Relaxed structures from a DFT study of the reaction Si* + 2 Al(CH3)3(g) → [2 Al in Si's place, with 2 CH3 adsorbed]* + Si(CH3)4(g) at a top Si atom (originally bonded to 4 O) on amorphous SiO2 with 1.4 free OH per nm²

They can include metastable forms and reference structures, such as a clean host or a free molecule. Learned potentials proposed many of the starting structures, and made any amorphous part.

A slab (Al2C2H14O58Si28), relaxed in r2SCAN+rVV10 with the first 34 atoms held:
104
Lattice="12.0481 0 0 -0.1842 12.0409 0 0 0 30" pbc="T T F"
H 6.495 8.504 6
H 1.397 2.37 6.221
H 5.891 4.253 6.189
H 11.44 11.547 6.235
O 0.269 11.591 6.618
O 0.771 2.226 6.933
O 8.161 3.645 7.092
H 10.633 4.226 7.212
Si 6.606 3.958 7.436
Si 6.571 8.685 7.449
Si 0.771 0.764 7.654
O 7.192 10.182 7.744
H 2.94 4.14 7.884
Si 9.444 3.98 8.027
O 5.941 2.668 8.148
O 7.549 7.546 8.092
O 5.076 8.57 8.086
O 2.237 0.405 8.21
O 6.488 5.182 8.481
O 9.145 0.083 8.704
O 11.695 0.874 8.784
O 9.067 5.368 8.81
O 3.884 10.753 8.875
O 9.703 2.679 8.951
Si 7.654 6.183 8.968
Si 7.948 10.878 9.001
Si 3.326 0.06 9.346
Si 10.2 1.178 9.301
Si 4.285 9.267 9.312
O 8.806 9.659 9.647
O 2.968 8.441 9.835
O 6.863 11.426 10.101
O 5.329 9.28 10.562
O 2.308 11.819 10.685
Si 3.038 4.288 9.376
O 4.466 1.14 9.639
Si 5.364 2.46 9.621
O 3.07 5.879 9.57
O 4.418 3.696 10.025
O 1.817 3.622 10.223
O 6.706 2.323 10.514
O 7.289 6.435 10.518
Si 2.838 7.05 10.635
O 10.392 1.091 10.886
O 1.394 6.877 11.33
Si 9.12 9.429 11.266
O 9.075 3.209 11.617
O 11.738 3.261 11.712
O 4.084 7.115 11.685
O 10.583 9.963 11.721
Si 7.068 11.537 11.698
Si 7.669 2.455 11.772
Si 1.306 3.38 11.757
O 8.938 7.908 11.786
Si 10.447 2.345 11.936
Si 5.007 8.432 11.938
Si 7.61 6.981 12.002
O 8.003 10.296 12.075
Si 2.002 0.297 12.154
O 8.148 0.859 12.176
O 1.901 1.927 12.238
O 6.408 7.939 12.55
O 0.381 11.664 12.535
O 5.76 11.799 12.601
O 1.678 4.684 12.682
Si 1.026 6.226 12.791
O 4.207 9.422 12.904
O 6.795 2.984 12.976
Si 11.223 10.705 13.027
O 7.7 5.774 13.056
O 11.548 6.139 13.201
O 2.92 11.799 13.213
O 10.347 1.657 13.364
O 1.717 7.368 13.795
Si 9.108 0.633 13.915
Si 3.618 10.518 13.919
O 10.007 11.373 13.882
O 11.891 9.538 14.048
Si 6.007 12.009 14.257
O 7.593 11.666 14.406
Si 7.039 2.639 14.556
Si 7.918 5.35 14.632
Si 1.277 8.677 14.642
O 5.919 1.476 14.833
O 8.473 1.926 14.783
O 9.427 4.951 14.828
Al 10.912 5.844 14.824
O 2.473 9.746 14.756
O 4.852 11.037 14.858
O 6.954 4.125 15.182
O 10.168 7.504 15.318
H 6.766 7.166 15.37
O 7.585 6.691 15.533
H 9.206 7.432 15.485
Al 11.04 8.97 15.786
H 0.265 4.039 15.906
H 1.189 5.54 15.956
O 0.61 8.368 16.049
C 0.185 5.122 16.052
H 9.1 10.461 16.473
C 10.118 10.294 16.832
H 10.635 11.256 16.813
H 11.933 5.273 17.094
H 10.055 9.985 17.879

A slab (Al2C2H14O58Si28), relaxed in r2SCAN+rVV10 with the first 34 atoms held:
104
Lattice="12.0481 0 0 -0.1842 12.0409 0 0 0 30" pbc="T T F"
H 6.495 8.504 6
H 1.397 2.37 6.221
H 5.891 4.253 6.189
H 11.44 11.547 6.235
O 0.269 11.591 6.618
O 0.771 2.226 6.933
O 8.161 3.645 7.092
H 10.633 4.226 7.212
Si 6.606 3.958 7.436
Si 6.571 8.685 7.449
Si 0.771 0.764 7.654
O 7.192 10.182 7.744
H 2.94 4.14 7.884
Si 9.444 3.98 8.027
O 5.941 2.668 8.148
O 7.549 7.546 8.092
O 5.076 8.57 8.086
O 2.237 0.405 8.21
O 6.488 5.182 8.481
O 9.145 0.083 8.704
O 11.695 0.874 8.784
O 9.067 5.368 8.81
O 3.884 10.753 8.875
O 9.703 2.679 8.951
Si 7.654 6.183 8.968
Si 7.948 10.878 9.001
Si 3.326 0.06 9.346
Si 10.2 1.178 9.301
Si 4.285 9.267 9.312
O 8.806 9.659 9.647
O 2.968 8.441 9.835
O 6.863 11.426 10.101
O 5.329 9.28 10.562
O 2.308 11.819 10.685
Si 3.038 4.288 9.377
O 4.466 1.14 9.64
Si 5.364 2.46 9.621
O 3.069 5.879 9.571
O 4.419 3.696 10.025
O 1.817 3.622 10.224
O 6.707 2.322 10.513
O 7.289 6.435 10.518
Si 2.837 7.05 10.636
O 10.391 1.091 10.886
O 1.394 6.878 11.331
Si 9.12 9.428 11.265
O 9.075 3.208 11.619
O 11.737 3.261 11.713
O 4.084 7.115 11.685
O 10.584 9.962 11.719
Si 7.068 11.536 11.698
Si 7.668 2.454 11.772
Si 1.306 3.38 11.757
O 8.939 7.907 11.786
Si 10.447 2.344 11.936
Si 5.007 8.432 11.938
Si 7.61 6.98 12.001
O 8.004 10.295 12.075
Si 2.002 0.298 12.153
O 8.149 0.859 12.178
O 1.901 1.928 12.239
O 6.408 7.938 12.55
O 0.381 11.666 12.534
O 5.761 11.799 12.601
O 1.677 4.685 12.683
Si 1.025 6.227 12.792
O 4.207 9.422 12.904
O 6.792 2.983 12.974
Si 11.224 10.705 13.024
O 7.701 5.773 13.055
O 11.547 6.141 13.202
O 2.919 11.799 13.213
O 10.348 1.655 13.364
O 1.717 7.368 13.795
Si 9.107 0.632 13.913
Si 3.618 10.518 13.919
O 10.006 11.37 13.879
O 11.893 9.54 14.046
Si 6.007 12.008 14.257
O 7.593 11.665 14.408
Si 7.038 2.64 14.555
Si 7.917 5.353 14.633
Si 1.278 8.677 14.641
O 5.918 1.477 14.832
O 8.473 1.927 14.78
O 9.427 4.958 14.832
Al 10.91 5.853 14.826
O 2.474 9.746 14.757
O 4.852 11.038 14.858
O 6.954 4.126 15.18
O 10.166 7.515 15.316
H 6.756 7.161 15.377
O 7.581 6.694 15.531
H 9.204 7.444 15.482
Al 11.042 8.979 15.784
H 0.278 4.053 15.886
H 1.183 5.563 15.97
O 0.609 8.37 16.049
C 0.184 5.131 16.054
H 9.099 10.457 16.483
C 10.124 10.306 16.83
H 10.628 11.274 16.79
H 11.921 5.26 17.095
H 10.08 10.011 17.881

A slab (Al2C2H14O58Si28), relaxed in r2SCAN+rVV10 with the first 34 atoms held:
104
Lattice="12.0481 0 0 -0.1842 12.0409 0 0 0 30" pbc="T T F"
H 6.495 8.504 6
H 1.397 2.37 6.221
H 5.891 4.253 6.189
H 11.44 11.547 6.235
O 0.269 11.591 6.618
O 0.771 2.226 6.933
O 8.161 3.645 7.092
H 10.633 4.226 7.212
Si 6.606 3.958 7.436
Si 6.571 8.685 7.449
Si 0.771 0.764 7.654
O 7.192 10.182 7.744
H 2.94 4.14 7.884
Si 9.444 3.98 8.027
O 5.941 2.668 8.148
O 7.549 7.546 8.092
O 5.076 8.57 8.086
O 2.237 0.405 8.21
O 6.488 5.182 8.481
O 9.145 0.083 8.704
O 11.695 0.874 8.784
O 9.067 5.368 8.81
O 3.884 10.753 8.875
O 9.703 2.679 8.951
Si 7.654 6.183 8.968
Si 7.948 10.878 9.001
Si 3.326 0.06 9.346
Si 10.2 1.178 9.301
Si 4.285 9.267 9.312
O 8.806 9.659 9.647
O 2.968 8.441 9.835
O 6.863 11.426 10.101
O 5.329 9.28 10.562
O 2.308 11.819 10.685
Si 3.035 4.291 9.376
O 4.468 1.14 9.637
Si 5.364 2.461 9.623
O 3.063 5.882 9.571
O 4.415 3.697 10.024
O 1.811 3.639 10.23
O 6.703 2.339 10.525
O 7.292 6.432 10.521
Si 2.845 7.053 10.638
O 10.389 1.084 10.883
Si 9.122 9.438 11.268
O 1.41 6.887 11.354
O 9.092 3.199 11.619
O 11.758 3.231 11.747
O 4.093 7.111 11.684
O 10.568 10.001 11.7
Si 7.064 11.53 11.697
Si 7.685 2.441 11.771
Si 1.326 3.371 11.767
O 8.942 7.91 11.792
Si 10.457 2.32 11.943
Si 5.005 8.436 11.94
Si 7.61 6.989 12
O 7.983 10.279 12.075
Si 1.987 0.3 12.151
O 8.149 0.847 12.168
O 1.965 1.942 12.242
O 0.314 11.786 12.48
O 6.404 7.934 12.556
O 5.752 11.796 12.594
O 1.683 4.679 12.706
Si 1.042 6.225 12.801
O 4.199 9.419 12.9
O 6.837 2.975 12.995
Si 11.265 10.699 13.014
O 7.708 5.781 13.064
O 11.538 6.063 13.149
O 2.86 11.75 13.233
O 10.336 1.645 13.374
O 0.053 9.543 13.795
Si 9.13 0.587 13.935
O 1.637 7.31 13.887
Si 3.588 10.484 13.942
O 10.04 11.347 13.907
Si 6.003 11.983 14.247
O 7.591 11.637 14.395
Si 7.062 2.599 14.568
Si 7.88 5.33 14.635
Si 1.2 8.724 14.634
Al 10.761 5.927 14.67
O 5.926 1.453 14.833
O 8.488 1.879 14.824
O 9.401 4.912 14.826
O 2.509 9.674 14.811
O 4.841 11.026 14.853
O 6.955 4.09 15.2
H 6.773 7.172 15.335
O 10.2 7.497 15.413
H 0.276 4.594 15.492
O 7.562 6.664 15.546
H 9.239 7.537 15.576
O 0.674 8.391 16.1
C -0.004 5.399 16.193
H 0.988 5.741 16.511
Al 11.46 7.427 16.724
H 11.572 4.867 17.023
C 10.912 7.453 18.572
H 9.939 6.976 18.716
H 10.836 8.476 18.948
H 11.623 6.932 19.218

A slab (Al2C2H14O58Si28), relaxed in r2SCAN+rVV10 with the first 34 atoms held:
104
Lattice="12.0481 0 0 -0.1842 12.0409 0 0 0 30" pbc="T T F"
H 6.495 8.504 6
H 1.397 2.37 6.221
H 5.891 4.253 6.189
H 11.44 11.547 6.235
O 0.269 11.591 6.618
O 0.771 2.226 6.933
O 8.161 3.645 7.092
H 10.633 4.226 7.212
Si 6.606 3.958 7.436
Si 6.571 8.685 7.449
Si 0.771 0.764 7.654
O 7.192 10.182 7.744
H 2.94 4.14 7.884
Si 9.444 3.98 8.027
O 5.941 2.668 8.148
O 7.549 7.546 8.092
O 5.076 8.57 8.086
O 2.237 0.405 8.21
O 6.488 5.182 8.481
O 9.145 0.083 8.704
O 11.695 0.874 8.784
O 9.067 5.368 8.81
O 3.884 10.753 8.875
O 9.703 2.679 8.951
Si 7.654 6.183 8.968
Si 7.948 10.878 9.001
Si 3.326 0.06 9.346
Si 10.2 1.178 9.301
Si 4.285 9.267 9.312
O 8.806 9.659 9.647
O 2.968 8.441 9.835
O 6.863 11.426 10.101
O 5.329 9.28 10.562
O 2.308 11.819 10.685
Si 3.035 4.29 9.375
O 4.468 1.14 9.637
Si 5.363 2.462 9.623
O 3.064 5.881 9.568
O 4.413 3.697 10.024
O 1.81 3.639 10.229
O 6.701 2.342 10.526
O 7.294 6.43 10.523
Si 2.847 7.051 10.635
O 10.39 1.085 10.884
Si 9.121 9.439 11.269
O 1.412 6.885 11.351
O 9.092 3.2 11.617
O 11.759 3.23 11.748
O 4.095 7.109 11.681
O 10.567 10.002 11.702
Si 7.063 11.531 11.697
Si 7.685 2.441 11.771
Si 1.327 3.37 11.766
O 8.942 7.91 11.794
Si 10.455 2.321 11.943
Si 5.005 8.436 11.939
Si 7.609 6.989 12.002
O 7.981 10.28 12.075
Si 1.986 0.299 12.151
O 8.147 0.848 12.165
O 1.967 1.941 12.242
O 0.313 11.786 12.481
O 6.404 7.935 12.555
O 5.749 11.795 12.592
O 1.688 4.677 12.705
Si 1.043 6.223 12.796
O 4.195 9.417 12.899
O 6.843 2.974 12.998
Si 11.264 10.7 13.015
O 7.706 5.785 13.073
O 11.538 6.054 13.136
O 2.857 11.748 13.233
O 10.33 1.649 13.376
O 0.051 9.544 13.797
Si 9.129 0.587 13.939
O 1.632 7.308 13.885
Si 3.586 10.482 13.941
O 10.041 11.35 13.91
Si 6 11.982 14.245
O 7.588 11.637 14.39
Si 7.062 2.596 14.572
Si 7.889 5.32 14.638
Si 1.198 8.722 14.634
Al 10.77 5.902 14.659
O 5.922 1.452 14.83
O 8.487 1.875 14.833
O 9.409 4.889 14.811
O 2.507 9.671 14.812
O 4.84 11.024 14.85
O 6.956 4.086 15.205
H 6.791 7.146 15.412
O 10.207 7.472 15.401
H 0.328 4.592 15.465
O 7.596 6.646 15.569
H 9.246 7.504 15.571
O 0.674 8.385 16.101
C 0.019 5.382 16.17
H 1 5.746 16.496
Al 11.463 7.409 16.713
H 11.605 4.833 16.995
C 10.886 7.42 18.551
H 10.127 6.658 18.749
H 10.453 8.385 18.824
H 11.716 7.239 19.239

A slab (Al2C2H14O58Si28), relaxed in r2SCAN+rVV10 with the first 34 atoms held:
104
Lattice="12.0481 0 0 -0.1842 12.0409 0 0 0 30" pbc="T T F"
H 6.495 8.504 6
H 1.397 2.37 6.221
H 5.891 4.253 6.189
H 11.44 11.547 6.235
O 0.269 11.591 6.618
O 0.771 2.226 6.933
O 8.161 3.645 7.092
H 10.633 4.226 7.212
Si 6.606 3.958 7.436
Si 6.571 8.685 7.449
Si 0.771 0.764 7.654
O 7.192 10.182 7.744
H 2.94 4.14 7.884
Si 9.444 3.98 8.027
O 5.941 2.668 8.148
O 7.549 7.546 8.092
O 5.076 8.57 8.086
O 2.237 0.405 8.21
O 6.488 5.182 8.481
O 9.145 0.083 8.704
O 11.695 0.874 8.784
O 9.067 5.368 8.81
O 3.884 10.753 8.875
O 9.703 2.679 8.951
Si 7.654 6.183 8.968
Si 7.948 10.878 9.001
Si 3.326 0.06 9.346
Si 10.2 1.178 9.301
Si 4.285 9.267 9.312
O 8.806 9.659 9.647
O 2.968 8.441 9.835
O 6.863 11.426 10.101
O 5.329 9.28 10.562
O 2.308 11.819 10.685
Si 2.985 4.297 9.356
O 3.075 5.888 9.521
Si 5.341 2.502 9.631
O 4.481 1.142 9.651
O 4.342 3.698 10.007
O 1.753 3.647 10.209
O 6.602 2.611 10.631
O 7.381 6.4 10.551
Si 2.855 7.041 10.604
O 10.465 1.083 10.872
O 1.396 6.804 11.266
Si 9.104 9.503 11.281
O 9.157 3.242 11.549
O 4.086 7.122 11.67
O 10.525 10.129 11.748
Si 7.075 11.612 11.682
Si 7.728 2.504 11.757
Si 1.361 3.343 11.766
O 8.995 7.974 11.796
O 8.125 0.926 11.886
Si 10.457 2.31 11.92
O 11.8 3.185 11.861
Si 5.041 8.42 11.947
Si 7.71 6.99 12.024
O 7.956 10.328 12.085
Si 2.028 0.297 12.16
O 2.057 1.936 12.231
O 6.437 7.874 12.521
O 0.334 11.853 12.516
O 5.793 11.906 12.639
O 1.776 4.648 12.68
Si 1.171 6.191 12.759
O 4.3 9.399 12.989
Si 11.321 10.737 13.033
O 7.171 2.961 13.172
O 7.97 5.86 13.154
O 2.857 11.678 13.247
O 10.243 1.607 13.34
O 11.737 6.137 13.354
O 1.94 7.347 13.66
O 0.153 9.512 13.654
Si 3.638 10.467 13.999
O 10.238 11.344 14.138
Si 9.317 0.547 14.205
Si 6.264 0.062 14.272
O 7.695 11.717 14.322
Si 1.264 8.619 14.432
Si 7.45 2.643 14.741
Si 8.079 5.678 14.795
O 2.503 9.616 14.86
O 4.873 11.154 14.868
O 6.204 1.552 14.976
Al 11.237 6.395 14.981
O 8.777 1.784 15.198
O 9.583 6.045 15.227
O 7.61 4.158 15.306
H 6.158 6.577 15.543
O 7.104 6.733 15.546
O 0.33 7.842 15.581
H 3.216 6.207 15.883
O 0.076 5.509 16.279
H 11.733 4.763 16.736
C 2.966 6.692 16.831
H 3.494 7.651 16.856
Al 1.04 6.914 17.056
H 3.391 6.084 17.635
H 11.15 7.548 18.62
C 0.187 7.456 18.717
H 0.559 8.426 19.061
H 0.377 6.75 19.532
